Calculated properties

* AuSbTeSe [#160]: r²SCAN electronic DOS in a window of about ±0.2 eV centered on the Fermi energy 0.311 states/eV per atom